Calculated properties

gaseous GaH(OiPr)⁻, singlet, anion of: hydrido(isopropoxo)gallium; ωB97X-D3(BJ); Hirshfeld charge of the gallium atom: -0.22 e; charge from Hirshfeld population analysis on the lone H bound to the central Ga: -0.26 e; q_Hirshfeld(OiPr): -0.51 e
gaseous Ga(O2CH)3⁻, doublet, rearranged, anion of: tris(formato)gallium; ωB97X-D3(BJ); Hirshfeld charge of the gallium atom: 0.42 e; Hirshfeld spin on Ga: 0.72
gaseous GaBr3(thf), name: tribromo(tetrahydrofuran)gallium; ωB97X-D3(BJ); Hirshfeld charge of the gallium atom: 0.36 e; least positive bromine partial atomic charge (Hirshfeld): -0.22 e; most positive Br net atomic charge by Hirshfeld partitioning: -0.21 e; Hirshfeld charge on the tetrahydrofuran ligand: 0.29 e
gaseous Ga(NCO)3, name: tris(isocyanato)gallium; ωB97X-D3(BJ); Hirshfeld charge of the gallium atom: 0.79 e; Hirshfeld charge on each isocyanato ligand: -0.26 e
gaseous Ga(NEtMe)2, name: bis(ethylmethylamido)gallium; ωB97X-D3(BJ); Hirshfeld charge of the gallium atom: 0.34 e; least positive Hirshfeld charge on one ethylmethylamido ligand: -0.18 e; most positive Hirshfeld charge on one ethylmethylamido ligand: -0.16 e; Hirshfeld spin on Ga: 0.69; lowest Hirshfeld spin population on one ethylmethylamido ligand: 0.14; highest Hirshfeld spin population on one ethylmethylamido ligand: 0.17
gaseous GaCpMe2, name: (cyclopentadienyl)dimethylgallium; ωB97X-D3(BJ); Hirshfeld charge of the gallium atom: 0.48 e; Hirshfeld charge on the Cp ligand: -0.16 e; least positive Hirshfeld charge on one methyl ligand: -0.17 e; q_max (Hirshfeld, single CH3 ligand): -0.15 e
gaseous Ga(C5Me5)Me2⁺, doublet, rearranged, cation of: dimethyl(pentamethylcyclopentadienyl)gallium; ωB97X-D3(BJ); Hirshfeld charge of the gallium atom: 0.56 e; Hirshfeld spin on Ga: 0.03
gaseous GaMe2(NSi2H6)⁺, doublet, cation of: (disilylamido)dimethylgallium; ωB97X-D3(BJ); Hirshfeld charge of the gallium atom: 0.62 e; charge per CH3 ligand (Hirshfeld): -0.03 e; Hirshfeld charge on the disilylamido ligand: 0.43 e; Hirshfeld spin on Ga: 0.02; Hirshfeld spin population on each methyl ligand: 0.02; Hirshfeld spin population on the disilylamido ligand: 0.93
gaseous GaMe(OSiMe3), name: methyl(trimethylsiloxo)gallium; ωB97X-D3(BJ); Hirshfeld charge of the gallium atom: 0.40 e; Hirshfeld partial charge on the methyl (Me) ligand: -0.11 e; Hirshfeld charge on the trimethylsiloxo ligand: -0.30 e; Hirshfeld spin on Ga: 0.68; Hirshfeld spin population on CH₃: 0.20; Hirshfeld spin population on the trimethylsiloxo ligand: 0.11
gaseous GaMe2(SiH3)⁻, doublet, anion of: dimethyl(silyl)gallium; ωB97X-D3(BJ); Hirshfeld charge of the gallium atom: 0.02 e; charge per CH3 ligand (Hirshfeld): -0.32 e; Hirshfeld partial charge on the silyl ligand: -0.38 e; Hirshfeld spin on Ga: 0.68; Hirshfeld spin population on each methyl ligand: 0.08; Hirshfeld spin population on the SiH₃ ligand: 0.16
gaseous GaH(OEt)⁻, singlet, anion of: ethoxohydridogallium; ωB97X-D3(BJ); Hirshfeld charge of the gallium atom: -0.22 e; charge from Hirshfeld population analysis on the lone H bound to the central Ga: -0.26 e; net Hirshfeld charge on the ethoxide ligand: -0.52 e
gaseous Ga(OH2), name: aquagallium; ωB97X-D3(BJ); Hirshfeld charge of the gallium atom: -0.14 e; Hirshfeld charge on the aqua ligand: 0.14 e; Hirshfeld spin on Ga: 0.96; Hirshfeld spin population on the aqua ligand: 0.04
gaseous GaH2(OEt)⁻, doublet, anion of: ethoxodihydridogallium; ωB97X-D3(BJ); Hirshfeld charge of the gallium atom: -0.09 e; Hirshfeld atomic charge of each terminal H bound to the Ga centre: -0.21 e; net Hirshfeld charge on the ethoxide ligand: -0.49 e; Hirshfeld spin on Ga: 0.78; min ρ_spin(terminal H on central Ga, Hirshfeld): 0.06; max. Hirshfeld spin on one terminal H atom at the central Ga: 0.07
gaseous GaH2(SiMe3)⁻, doublet, anion of: dihydrido(trimethylsilyl)gallium; ωB97X-D3(BJ); Hirshfeld charge of the gallium atom: -0.20 e; Hirshfeld atomic charge of each terminal H bound to the Ga centre: -0.21 e; Hirshfeld charge on the trimethylsilyl ligand: -0.37 e; Hirshfeld spin on Ga: 0.74; Hirshfeld spin population on each terminal H atom bonded to the central Ga: 0.04; Hirshfeld spin population on the trimethylsilyl ligand: 0.19
gaseous GaMe(nPr)⁺, singlet, cation of: methyl(propyl)gallium; ωB97X-D3(BJ); Hirshfeld charge of the gallium atom: 0.80 e; Hirshfeld partial charge on the methyl (Me) ligand: 0.05 e; Hirshfeld charge on the propyl ligand: 0.16 e
gaseous GaMeI⁻, singlet, anion of: iodo(methyl)gallium; ωB97X-D3(BJ); Hirshfeld charge of the gallium atom: -0.12 e; Hirshfeld partial charge on the methyl (Me) ligand: -0.37 e; Hirshfeld charge of the iodine atom: -0.51 e
gaseous GaMe2(NEtMe)⁺, doublet, cation of: (ethylmethylamido)dimethylgallium; ωB97X-D3(BJ); Hirshfeld charge of the gallium atom: 0.61 e; charge per CH3 ligand (Hirshfeld): -0.05 e; Hirshfeld charge of the ethylmethylamido group: 0.49 e; Hirshfeld spin on Ga: 0.02; Hirshfeld spin population on each methyl ligand: 0.01; NEtMe spin population (Hirshfeld): 0.95
gaseous GaMe(nBu)⁺, singlet, cation of: butyl(methyl)gallium; ωB97X-D3(BJ); Hirshfeld charge of the gallium atom: 0.74 e; Hirshfeld partial charge on the methyl (Me) ligand: 0.03 e; Hirshfeld charge on the butyl ligand: 0.24 e
gaseous Ga(NH2), name: amidogallium; ωB97X-D3(BJ); Hirshfeld charge of the gallium atom: 0.22 e; q_Hirshfeld(NH2 ligand): -0.23 e
gaseous GaH3(NMe3)⁺, doublet, cation of: trihydrido(trimethylamine)gallium; ωB97X-D3(BJ); Hirshfeld charge of the gallium atom: 0.48 e; min. Hirshfeld charge, single terminal H on central Ga: -0.06 e; maximum partial charge (Hirshfeld) of any monatomic H ligand on the central Ga: 0.02 e; Hirshfeld charge on the trimethylamine ligand: 0.53 e; Hirshfeld spin on Ga: 0.33; min ρ_spin(terminal H on central Ga, Hirshfeld): -0.01
gaseous GaMe2Ph⁺, doublet, cation of: dimethyl(phenyl)gallium; ωB97X-D3(BJ); Hirshfeld charge of the gallium atom: 0.62 e; least positive Hirshfeld charge on one methyl ligand: -0.04 e; q_max (Hirshfeld, single CH3 ligand): -0.03 e; Hirshfeld charge on the phenyl ligand: 0.45 e; Hirshfeld spin on Ga: 0.08; lowest methyl ligand spin population (Hirshfeld): 0.00
gaseous GaMe2(NHtBu)⁻, doublet, anion of: (tert-butylamido)dimethylgallium; ωB97X-D3(BJ) (remark: the ion is at best metastable); Hirshfeld charge of the gallium atom: 0.09 e; charge per CH3 ligand (Hirshfeld): -0.33 e; Hirshfeld charge on the tert-butylamido ligand: -0.43 e; Hirshfeld spin on Ga: 0.66; Hirshfeld spin population on each methyl ligand: 0.09; Hirshfeld spin population on the tert-butylamido ligand: 0.14
gaseous GaH2(OH2)⁻, singlet, in loosely held pieces, anion of: aquadihydridogallium; ωB97X-D3(BJ); Hirshfeld charge of the gallium atom: -0.34 e
gaseous Ga(SiH3)3⁻, doublet, anion of: tris(silyl)gallium; ωB97X-D3(BJ); Hirshfeld charge of the gallium atom: -0.10 e; Hirshfeld charge on each silyl ligand: -0.30 e; Hirshfeld spin on Ga: 0.62; Hirshfeld spin population on each silyl ligand: 0.13
gaseous GaEt3⁺, doublet, cation of: triethylgallium (TEGa); ωB97X-D3(BJ); Hirshfeld charge of the gallium atom: 0.64 e; least positive Hirshfeld charge on one ethyl ligand: 0.03 e; most positive Hirshfeld charge on one ethyl ligand: 0.30 e; Hirshfeld spin on Ga: 0.14; lowest Hirshfeld spin population on one ethyl ligand: 0.07; highest Hirshfeld spin population on one ethyl ligand: 0.74
gaseous GaCl2(OSiMe3), name: dichloro(trimethylsiloxo)gallium; ωB97X-D3(BJ); Hirshfeld charge of the gallium atom: 0.60 e; least positive chlorine partial atomic charge (Hirshfeld): -0.19 e; most positive Cl net atomic charge by Hirshfeld partitioning: -0.18 e; Hirshfeld charge on the trimethylsiloxo ligand: -0.23 e
gaseous Ga(OSiH3)⁺, doublet, cation of: (siloxo)gallium; ωB97X-D3(BJ); Hirshfeld charge of the gallium atom: 0.98 e; Hirshfeld charge on the siloxo ligand: 0.02 e; Hirshfeld spin on Ga: 0.74; Hirshfeld spin population on the siloxo ligand: 0.26
gaseous GaCl(NH3)⁺, doublet, cation of: amminechlorogallium; ωB97X-D3(BJ); Hirshfeld charge of the gallium atom: 0.65 e; Hirshfeld charge of the chlorine atom: -0.09 e; partial charge carried by the NH₃ ligand in the Hirshfeld scheme: 0.44 e; Hirshfeld spin on Ga: 0.73; Hirshfeld spin on Cl: 0.15; Hirshfeld spin population on the NH3 ligand: 0.11
gaseous GaH2(NiPr2)⁻, doublet, anion of: (diisopropylamido)dihydridogallium; ωB97X-D3(BJ) (remark: the ion is at best metastable); Hirshfeld charge of the gallium atom: -0.09 e; Hirshfeld atomic charge of each terminal H bound to the Ga centre: -0.21 e; Hirshfeld charge on the diisopropylamido ligand: -0.49 e; Hirshfeld spin on Ga: 0.72; Hirshfeld spin population on each terminal H atom bonded to the central Ga: 0.06; Hirshfeld spin population on the diisopropylamido ligand: 0.15
gaseous GaCl2(OSiH3)⁺, doublet, cation of: dichloro(siloxo)gallium; ωB97X-D3(BJ); Hirshfeld charge of the gallium atom: 0.72 e; least positive chlorine partial atomic charge (Hirshfeld): -0.04 e; most positive Cl net atomic charge by Hirshfeld partitioning: 0.09 e; Hirshfeld charge on the siloxo ligand: 0.23 e; Hirshfeld spin on Ga: 0.02; least positive Hirshfeld spin population of any chlorine atom: 0.00
gaseous GaCl3(C2H4)⁺, doublet, in loosely held pieces, cation of: trichloro(ethylene)gallium; ωB97X-D3(BJ) (remark: DFT may falsely share the charge between the ion's pieces); Hirshfeld charge of the gallium atom: 0.60 e; least positive chlorine partial atomic charge (Hirshfeld): -0.10 e; most positive Cl net atomic charge by Hirshfeld partitioning: 0.04 e; Hirshfeld spin on Ga: 0.01; least positive Hirshfeld spin population of any chlorine atom: 0.00; highest Hirshfeld-partitioned spin population at a single Cl center: 0.25
gaseous GaHF2⁻, doublet, anion of: difluorohydridogallium; ωB97X-D3(BJ); Hirshfeld charge of the gallium atom: 0.06 e; Hirshfeld charge of the hydrogen atom: -0.20 e; Hirshfeld charge on each F atom: -0.43 e; Hirshfeld spin on Ga: 0.77; Hirshfeld spin on H: 0.12; integrated spin density on each F atom (Hirshfeld partitioning): 0.05